Calculated properties

[r²SCAN molecular dynamics] MgO (Fm-3m), recoiling Mg atom, bonded to 6 O, 184-atom cell at 0 K, kicked along [-1 -0.88 -0.23], 42° from pointing at a bonded neighbour, on a line that passes 0.6 Å from the Mg atom 2.9 Å ahead, one trajectory after a recoil of 74 eV: distance of the struck atom from its site (at 33.76 fs) = 3.29 Å, distance of the struck atom from its site (at 52.21 fs) = 3.37 Å, distance of the struck atom from its site (at 76.34 fs) = 3.18 Å, distance of the struck atom from its site (at 114.14 fs) = 2.75 Å, distance of the struck atom from its site (at 173.23 fs) = 2.57 Å, distance of the struck atom from its site (at 258.32 fs) = 2.88 Å
[r²SCAN molecular dynamics] GaSb (F-43m), recoiling Ga atom, bonded to 4 Sb, 144-atom cell at 0 K, kicked about 3° off [-1-1-1], 68° from pointing at a bonded neighbour, on a line that passes 2.3 Å from the Sb atom 4.5 Å ahead, one trajectory after a recoil of 6.31 eV: distance of the struck atom from its site (at 58.81 fs) = 2.11 Å, distance of the struck atom from its site (at 88.66 fs) = 2.88 Å, distance of the struck atom from its site (at 132.8 fs) = 3.61 Å, distance of the struck atom from its site (at 192.8 fs) = 4.03 Å, distance of the struck atom from its site (at 290.3 fs) = 4.29 Å, distance of the struck atom from its site (at 440.3 fs) = 5.06 Å
[r²SCAN molecular dynamics] InP (F-43m), P PKA, PKA coordinated by 4 In, 144-atom supercell, 0 K, recoil about 3° off [110] and 33° from the direction to a bonded neighbor, impact parameter 0.2 Å with the P atom 4.2 Å ahead, single trajectory, PKA energy 17.2 eV: distance of the struck atom from its site (at 434.41 fs) = 6.81 Å, distance of the struck atom from its site (at 653.37 fs) = 5.27 Å, distance of the struck atom from its site (at 976.86 fs) = 5.14 Å